First-principles data

[rev-vdW-DF2] ordered Al0.375In0.625 (space group Amm2) (remark: doubtful: it includes the strain energy of another functional's geometry): alloy formation energy referenced to the P63/mmc phases of aluminum and indium = 144.1 meV per atom